H/Ru(0001) (1 ML, fcc hollow), C atom (in a molecule with no bond to the surface; bonded to H, O and 2 C) of intact adsorbed AlMe2(OiPr), 0.99 nm⁻² coverage by r2SCAN on r2SCAN+rVV10 geometries (remark: at best metastable, as a reacted form is lower) => ground-state QTAIM charge of C 0.62 e, final-state Bader charge of C, including the core-hole charge -0.51 e, adsorbate Bader electron gain in the core-hole state (overstates charge transfer) 0.28
bare Al(111) surface, F atom (in F4Mo; bonded to Mo) of reacted MoF6 (split into F4Mo (on Al) and 2 × F (on Al)), 0.91 nm⁻² coverage by PBEsol ΔSCF on r2SCAN+rVV10 geometries (remark: its lab check passed, but had no case like this; other products may be lower) => F 1s BE (vs. EF, one-point calibration to experiment) 683.84 eV
gaseous YCl3(PMe3), name: trichloro(trimethylphosphine)yttrium by PBE0-D3(BJ)//ωB97X-D3(BJ) (remark: not checked against measurements) => vertical ionization energy 9.75 eV, adiabatic ionization potential 8.48 eV, adiabatic electron affinity EA_ad 0.61 eV, vertical detachment energy of the anion 1.19 eV
Si(100)-(2×1):H with one H bonded to each Si of every dimer, band of the antisymmetric C-H stretch of CH3 bonded to C (2 modes per cell) at the reacting site after the step Si-H* + Hf(NEtMe)4 → Si-NEtMe* + HfH(NEtMe)3, A_cell = 1.2 nm² by rev-vdW-DF2 (remark: not checked against measurements; the product may have lower forms) => infrared intensity per cell for polarization perpendicular to the surface 10 km/mol
4H-SiC, P incorporated on the C sublattice complexed with P incorporated on the Si sublattice, hexagonal C site plus cubic (k) Si site, M(q = +1) = 1 μ_B, M(q = 0) = 0 μ_B by HSE06 (remark: one charge is never the lowest (negative U)) => ΔQ in the one-dimensional configuration coordinate diagram (+1/0) 1.65 amu^½ Å, largest atom displacement on changing charge state, +1/0 0.27 angstrom
ordered AlSb0.5As0.5 (space group P-4m2, #115), Pd incorporated on the Al sublattice, alloy with ordered site occupancies by DD-RSH-CAM (remark: a charge may not be stable) => lowest value of q among the stable charge states -2 e
gaseous AlH2(OSiH3), name: dihydrido(siloxo)aluminium by binary-encounter-Bethe (BEB) theory on G0W0 levels//ωB97X-D3(BJ) (remark: not checked against measurements) => electron impact energy at maximum σ_ion 68 eV
rutile SnO2 (space group P42/mnm), Nb on Sn's site next to a vacancy of Sn, charge -2, spin 1/2, about C1 symmetry by PBEsol on HSE06 geometries => N↑ − N↓ summed over all Nb atoms 0.00 electrons, N↑ − N↓ summed over all O atoms 1.02 electrons, N↑ − N↓ summed over all Sn atoms -0.02 electrons
gas-phase dissociative electron attachment e⁻ + Ru(allyl)Br(CO) → Ru(allyl)(CO) + Br⁻ by CCSD(T)//ωB97X-D3(BJ) (remark: not checked against measurements; some of this molecule's thresholds have a large triples correction) => 0 K thermochemical limit for the reaction 0.35 eV
reaction in water in which H2O2, acting with the H3O⁺ cation, oxidizes the In–As bond of In(OH)2(H2O)-AsH2 (a molecular model of InAs), 3 extra explicit H2O, preassociated etchant at 1 mol/L, multistep oxidation by ωB97M-V/C-PCM//B3LYP-D4 (remark: this method missed its lab check; the change with temperature is unreliable; B3LYP-D4 and ωB97M-V disagree, so the saddle may be misplaced; probably too high, as this functional overestimates saddles with a long O-O bond; the metal has fewer neighbors than in many solids, so may react far more easily than its film; the metal may hold too few waters; ωB97M-V's barriers on metals are below measured ones) => log10 of the per-bond transition state theory rate in s⁻¹ at 80 °C with 1 M preformed etchant complex -3.5
pristine (010) facet of β-phase Ga2O3, Si atom (in F3Si; bonded to 3 F, and to O of the surface) of reacted SiF4 (split into F3Si (on Ga and O) and F (on Ga)), 0.73 nm⁻² coverage by r2SCAN on r2SCAN+rVV10 geometries (remark: the surface is metastable, as it has a lower form; other products may be lower) => ground-state QTAIM charge of Si 3.24 e, final-state Bader charge of Si, including the core-hole charge 3.55 e, adsorbate Bader electron gain in the core-hole state (overstates charge transfer) 0.32
gaseous RuCp(CO)2, name: dicarbonyl(cyclopentadienyl)ruthenium by G0W0@ωB97X-D3(BJ)//ωB97X-D3(BJ) (remark: not checked against measurements) => binding energy of occupied level 13, counted from the highest, with levels of like energy grouped 14.5 eV, binding energy of occupied level 14, counted from the highest, with levels of like energy grouped 15.1 eV, binding energy of occupied level 15, counted from the highest, with levels of like energy grouped 15.3 eV, binding energy of occupied level 16, counted from the highest, with levels of like energy grouped 15.4 eV, binding energy of occupied level 17, counted from the highest, with levels of like energy grouped 18.1 eV, binding energy of occupied level 18, counted from the highest, with levels of like energy grouped 18.3 eV
bare α-quartz SiO2(0001), closed by siloxane bridges, reaction Sn(NMe2)4 → Sn(NMe2)3* + NMe2* (dissociative adsorption), lateral cell area of 1.44 nm² by HSE06-D3(BJ)//r2SCAN+rVV10 (remark: r2SCAN+rVV10 missed its lab check on barriers; another bond may react more easily; may be largely strain) => reverse barrier 0.02 eV
β-Si3N4(0001) with 6.0 OH and 6.0 NH per nm², etch step (*N)2(*NH)Si(OH) + HF(g) + NH3(g) → (*N)(*NH)SiF(OH) + *NH + NH3(g) (HF breaking the Si-N back bond (to *N), with NH3 as the proton's relay), 1.50 nm² cell by transition-state theory on HSE06-D3(BJ)//r2SCAN+rVV10 with a ωB97M-V cluster correction (remark: r2SCAN+rVV10 missed its lab check on barriers; a higher saddle may lie on the way; a proton is already shared or passed in the adsorbed state; the saddle covers only a later part of the step; the surface is metastable, as it has a lower form) => common logarithm of the rate coefficient in s⁻¹ for crossing the barrier from the adsorbed state at 25 °C -11.2, common logarithm of the rate coefficient in s⁻¹ for crossing the barrier from the adsorbed state at 250 °C -0.5, common logarithm of the rate coefficient in s⁻¹ for crossing the barrier from the adsorbed state at 600 °C 5.3
the reaction AlCl3* + CuCl* → AlCl4* + Cu* on Al/Cu-terminated η2-CuAl(001) (axes b < c < a) by RPBE//rev-vdW-DF2 (remark: only an estimate, as no saddle converged; further bonds break past the saddle) => activation barrier with respect to the separately adsorbed reactants 0.80 eV
isolated Ti adatom on Cu(100) under 3% biaxial compressive strain by r2SCAN+rVV10 => nearest Cu neighbor distance in the transition-state geometry of the most favorable hop 2.39 angstrom, transition-state height above the clean surface's topmost atom, for the lowest-barrier hop 1.91 angstrom, net atomic charge from Bader analysis at the saddle of the easiest hop 0.93 e, magnitude of the Hirshfeld atomic spin population N↑ − N↓ of the adatom at the easiest hop's saddle point 1.93 Bohr magnetons